* polar orthorhombic (Pca21) HfO₂ with La on 6.25% of the cation sites and compensating vacancies on 1.56% of the O sites, film orientation (001), biaxial strain -3%, one Hf₃₀La₂O₆₃ SQS, switching path: uniform, via Pbcm, oxygen through the cation planes: DFT (LDA) (remark: the same calculation in r2SCAN+rVV10 missed its lab check; real films switch at far lower fields) intrinsic coercive field from the maximum slope of the switching path, forward 21.8 MV/cm, E_c,int from the path's maximum slope, backward direction 19.8 MV/cm
* wurtzite Zn0.67Mg0.33O with Ga on 4.17% of the cation sites and compensating vacancies on 2.08% of the cation sites, stress-free, one quasi-random Zn29Mg16Ga2O48 cell, uniform polarization reversal through the layered hexagonal structure: DFT-r2SCAN (remark: the same calculation in r2SCAN+rVV10 missed its lab check; real films switch at far lower fields) intrinsic coercive field from the maximum slope of the switching path, forward 11.9 MV/cm, E_c,int from the path's maximum slope, backward direction 10.4 MV/cm